{"compound": "a-InGaZnO4 surface at a coverage of 6.9 OH/nm²", "system": "band of the umbrella of CH3 bonded to Si (2 modes per cell) at the reacting site after the step O-H* + O-SiMe2(NMe2)* → (O)2SiMe2* + HNMe2 (earlier: SiMe2(NMe2)2 binds at O-H and loses NMe2 as HNMe2), lateral cell size 1.2 nm²", "method": "PBEsol", "remark": "not checked against measurements; one small patch, and a learned potential made the glass; the product may have lower forms; rough, from few k-points", "integrated IR absorption intensity per cell, summed over both in-plane polarisations [km/mol]": 110}